Simulation summary

With GGA-PBEsol, we obtain for the (110) facet of Fe2Ni (Cmme, no. 67) (3.5 Å slab) (remark: doubtful: the cell's symmetry or starting geometry may have kept it from a lower structure) a geometric slab thickness excluding atomic radii of 2.249 Å.
Calculations on the (110) facet of tetragonal LaC2 (13.8 Å slab) with GGA-PBE yield an E_vac − EF of 2.40 eV.
Calculations on Ce3ZrO8 (Pm-3m) with SevenNet-l3i5 (machine-learned potential) (remark: doubtful: the cell and its end members may not have kept one structure) yield an energy relative to the composition-weighted average of CeO2 and ZrO2 in their Fm-3m forms of 15.56 meV atom⁻¹.
With GLLB-SC, we obtain for PbGe3STe2Se (Pm, no. 6) (remark: doubtful) a CBM effective mass of 0.30 m_e.